Computed values

| formula | space group | system | functional | remark | result |
|---|---|---|---|---|---|
| MgPbSn2Te4 | Imma | Imma order with 62% unlike pairs | DFT-LDA | - | calculated E_gap 0.0 eV |
| BiSnAu₂ | Pmmn | - | PET-OMat-S (machine-learned potential) | - | lowest optical phonon frequency at Γ (imaginary shown as negative) 19.87 cm⁻¹ |
| AgCu | P4/mmm | - | r2SCAN meta-GGA | - | DOS within ~0.2 eV of E_F 0.280 states/eV per atom; mean magnitude of the group velocity on the Fermi surface 10.41 10⁵ m/s; G_VRH 38.21 GPa; isotropic Young's modulus in the Voigt–Reuss–Hill (VRH) scheme 104.1 GPa; C11 192.1 GPa; C12 80.10 GPa |
| V₃Ti₂N₅ | P-6m2 | - | HSE06 hybrid DFT | - | largest local spin magnetic moment μ_spin 0.719 μB |
| GaRe₂Ta | P4/mmm | using the TaMn₂Ga cell parameters | v2-sregTM | - | calculated E_gap 0.0 eV |
| MoSnPtTe₆ | P3m1 | - | rev-vdW-DF2 | - | DOS within ~0.2 eV of E_F 0.750 states/eV per atom |
| C₇H₈O₂Te | P-1 | +1.5% [010] uniaxial strain | HSE06+D3 | - | calculated E_gap 3.0 eV |
| AlKSe₂ | I4/mcm | - | PBEsol+D3(BJ) | - | calculated E_gap 2.9 eV |
| MgGaInO₄ | R3m | - | r2SCANh | - | calculated minimum direct band gap 3.666 eV |
| RuHfGe | Ima2 | - | r2SCAN meta-GGA | - | enthalpy of formation -0.8 eV atom⁻¹ |
| PtGdPO | P4/nmm | - | mBEEF | - | optical reflectance for 589 nm light 15.58 %; optical constant n at 589 nm 2.187; k at 589 nm 0.455; optical constant n at 193 nm 2.274; k at 193 nm 1.397 |
| β-Mg₂SiO₄ | - | (001)-plane biaxial strain: +2.4% | r2SCAN meta-GGA | - | effective mass of electrons 0.39 m₀ |
| Mn7Pb | Fm-3m | on the lattice of Mn7Ge | r2SCAN meta-GGA | - | mean nearest-neighbor separation 2.779 Å; average distance from the Pb site to its 12 nearest neighbors 2.779 Å |
| PtAgCuAl | Pmmm | - | WC | - | DOS within ~0.2 eV of E_F 0.377 states/eV per atom; mean magnitude of the group velocity on the Fermi surface 6.994 10⁵ m/s |
| MoHf₃C₄ | I4/mmm | - | DFT (PBEsol) | - | lowest optical phonon frequency at Γ (imaginary shown as negative) 162.3 cm⁻¹ |
| Zr2Ti2Zn | Cmmm | - | PET-OMat-S (machine-learned potential) | - | G_VRH 25.56 GPa; isotropic Young's modulus in the Voigt–Reuss–Hill (VRH) scheme 70.04 GPa; isotropic Poisson ratio (VRH) 0.370; polycrystalline longitudinal elastic wave velocity v_l 4.559 km/s; v_t (polycrystal) 2.072 km/s; θ_D from the mean sound velocity 259.9 K |
| Pd₃Pt₂Fe₃ | P-4m2 | (001)-plane biaxial strain: +3% | DFT (PBEsol) | - | calculated E_gap 0.0 eV |
| CrCu₂SiSe₄ | Pmn2₁ | - | r2SCAN meta-GGA | - | distance from Si to its farthest first-shell neighbor 2.312 Å |
| Be₇HgS₅Se₃ | P3m1 | - | SevenNet-0 (machine-learned potential) | - | C44 30.71 GPa; isotropic Poisson ratio (VRH) 0.283; polycrystalline longitudinal elastic wave velocity v_l 5.314 km/s; v_t (polycrystal) 2.922 km/s; θ_D from the mean sound velocity 378.4 K |
| Ni₃Ru₃Ge₂Si₂ | Cm | (010)-plane biaxial strain: +1% | SevenNet-l3i5 (machine-learned potential) | - | volume 14 Å3/atom |
| Ir₂FeMo | P4/mmm | - | RPA@PBEsol | doubtful: it includes the strain energy of another functional's geometry | enthalpy of formation -0.2 eV atom⁻¹ |
| NiPd₂CoSi₄ | Pm | - | HSE06 hybrid DFT | - | DOS within ~0.2 eV of E_F 0.166 states/eV per atom |
| KBaP | F-43m | +2.4% biaxial strain in the (110) plane | GW (G0W0 from r2SCAN) | - | calculated minimum direct band gap 2.180 eV |
| Al₄GaInN₂P₄ | Cm | - | DD-RSH-CAM | - | calculated minimum direct band gap 1.673 eV |
| NbAg₃Se₂Te₂ | Fmm2 | using the K₃NbSe₂Te₂ cell parameters | r2SCAN+rVV10+SOC | - | effective mass of electrons 0.93 m₀ |
| Zn₃Cd₅S₇Te | Cm | - | PET-OMat-S (machine-learned potential) | - | G_VRH 20.58 GPa; isotropic Young's modulus in the Voigt–Reuss–Hill (VRH) scheme 54.74 GPa; isotropic Poisson ratio (VRH) 0.330; polycrystalline longitudinal elastic wave velocity v_l 4.181 km/s; v_t (polycrystal) 2.107 km/s; θ_D from the mean sound velocity 241.1 K |
| Sn₃Zn₆In₂Sr₄Ge₅ | Fmm2 | (001)-plane biaxial strain: +1.5% | PET-OMat-S (machine-learned potential) | - | energy relative to the unstrained structure 2.187 meV atom⁻¹; average in-plane stress (σ_xx + σ_yy)/2 (tensile > 0) 0.991 GPa |
| Si₆CSn₄Ge | P1 | -1.5% (010) biaxial strain, out-of-plane dimension fixed | HSE06 hybrid DFT | - | calculated minimum direct band gap 0.350 eV |
| ZnTe | P4₂/mnm | - | r2SCAN+D3(BJ) | - | median photon energy of the optical transitions 4.804 eV |
| Hg₂Cd₂Se₃Te | R3m | - | OFR2 | - | calculated E_gap 0.0 eV |
| Au₃AgO₄ | P-1 | P-1 ordering, 43% unlike pairs | r2SCAN meta-GGA | - | volume 16 Å3/atom |
| BiNS₂Cl₆ | Immm | - | rev-vdW-DF2 | doubtful: the gap is so narrow that the bands may be crossed or inverted | calculated E_gap 0.0 eV |